Calculated properties

WC predicts that LaPd4Al3 (C2/m) has a DOS within ~0.4 eV of E_F of 0.482 states/eV per atom. PBEsol+D3 gives the N_O defect (2-fold site) in Br2H2O2PbSr (No. 8) (substitution level 1/16) a total spin magnetic moment of the cell of 1 μ_B and a largest atomic spin magnetic moment of 0.631 μ_B. GGA-PBEsol predicts that the Bi_Ni defect in CsCl-type MnNi (doped with 12.5% bismuth) (remark: doubtful) has an avg. dopant–NN distance (8 neighbors) of 2.684 angstrom and a change in cell volume per atom of 4.608 %. r²SCAN gives a neutral Ni vacancy (site 2 of 4) in Ni9Sn2Sb (I4/mmm) (48-atom cell) a DOS within ~0.4 eV of E_F of 0.854 states/eV per atom. r2SCAN+SOC gives the neutral C_i defect in yttrium germanide YGe (No. 15) (32-atom supercell, Ge-rich conditions) (remark: doubtful: it includes the strain energy of another functional's geometry) a defect formation enthalpy ΔH_f of 1.8 eV. HSE03 gives the (110) surface of lead sulfide Pb6S5 (No. 12) (d_slab = 11.8 Å) a DOS within ~0.2 eV of E_F of 0.219 states/eV per atom. r2SCANh predicts that the calcium tungsten oxide CaWO4 (No. 15) has a theoretical largest spacing between adjacent energy levels near the Fermi level of 5.337 eV and a theoretical E_LUMO − E_HOMO of 5.337 eV. GGA-PBEsol predicts that the platinum silicide Pt4Si (No. 129) has a C44 of 71.57 GPa, a VRH Poisson's ratio of 0.359, a polycrystalline longitudinal sound velocity of 4.480 km s⁻¹, a polycrystalline transverse sound velocity of 2.102 km s⁻¹ and an elastic Debye temperature θ_D of 284.5 K. r²SCAN predicts that the Hf_Ti defect in titanium silicide Ti3Si (No. 223) (substitution level 1/24) has a ΔE_sub of 0.4 eV. r²SCAN gives the neutral V_Si defect (site 3 of 5) in GeSi11 (No. 21) (24-atom supercell, Ge-rich conditions) a defect formation enthalpy ΔH_f of 3.7 eV. HSE predicts that the (001) surface of Rh5Pt4 intermetallic (No. 139) (d_slab = 7.7 Å) has a DOS within ~0.2 eV of E_F of 1.015 states/eV per atom. HSE gives the (11-20) surface of AuPd2InSn2 (P-3m1) (6.8 Å film) a theoretical electronic band gap of 0.0 eV. LDA gives the neutral Cu_i defect in MgSSe7Zn7 (No. 8) (supercell size: 32 atoms, reference: pure elements) (remark: doubtful: it includes the strain energy of another functional's geometry) a defect formation enthalpy ΔH_f of 2.5 eV. r2SCAN+D3(BJ) gives the Sr_Na defect in H6Na2O6Pt (No. 147) (doped with 25% strontium) a total spin magnetic moment of the cell of 1 μ_B and a largest atomic spin magnetic moment of 0.610 μ_B. r²SCAN gives the strontium vanadium oxide SrV2O6 (No. 12) (remark: doubtful: two programs disagree under PBEsol) a bulk modulus B_0 of 79 GPa. GGA-PBEsol gives the barium indium bismuth antimonide Ba3In2BiSb3 (No. 8) an E_f of -0.7 eV/atom.